Calculated properties

Calculations on intermetallic Mn2CoSn (space group No. 216) with HSE03 yield a calculated energy band gap of 0.00 eV.
Calculations on ScAlO3 (scandium aluminum oxide) (space group No. 26) with HISS+SOC yield a calculated energy band gap of 6.30 eV.